Simulation summary

Within r2SCAN+rVV10, SiCl2/C54-TiSi2(001), clean surface (0.64 intact molecules per nm²) (remark: the thin slab distorts; the surface is metastable, as it has a lower form; at best metastable, as a reacted form is lower in r2SCAN+rVV10) is found to have a shortest bond from adsorbate Si to surface Ti of 2.84 Å, a shortest bond from adsorbate Cl to surface Ti of 2.79 Å, a shortest bond from adsorbate Si to surface Si of 2.24 Å and a largest change in Si-Cl bond length on adsorption of 0.076 Å.